Calculated properties

* pristine monoclinic HfO2(-111), surface Hf atom (bonded to 6 O, and to O of the adsorbate; 1.3 Å below the adsorbate-free surface's top heavy atom) beside intact adsorbed H2O, areal coverage of 0.76 per square nanometer: HSE06 ΔSCF on r2SCAN+rVV10 geometries (remark: its lab check passed, but had no case like this; its calibration, in a metal, may not carry over; at best metastable, as a reacted form is lower; less sure for a transition metal in a compound) Hf 4f7/2 core-level binding energy (CLBE, from the surface's pre-adsorption vacuum level, aligned to one measured peak) 21.65 eV
* α-cristobalite SiO2(101) with 4.9 single silanols per nm², Hf atom (in Cl3H2Hf2O3; bonded to 3 O, and to 2 O of the surface) of the adsorbed product of the step Hf-O-H* + HfCl4 → Hf-O-HfCl3* + HCl (earlier: HfCl4 binds at O-H and loses Cl as HCl, then H2O replaces the grafted group's Cl with OH, releasing HCl (three times)), coverage 0.61 per nm²: PBEsol ΔSCF on r2SCAN+rVV10 geometries (remark: its lab check passed, but had no case like this; its calibration, in a metal, may not carry over; the product may have lower forms; less sure for a transition metal in a compound) Hf 4f7/2 core-level binding energy (CLBE, from the surface's pre-adsorption vacuum level, aligned to one measured peak) 22.71 eV